At the LAK on r2SCAN geometries level, an In atom (bonded to 5 O at 2.08 to 2.31 Å) in amorphous indium gallium zinc oxide with an atomic ratio of In:Ga:Zn = 3:1:2 (melt-quench model no. 6, without defects) (remark: such values missed their lab check, which had only other elements; a learned potential made the glass) shows a quadrupole coupling C_Q of ¹¹⁵In of 215 MHz.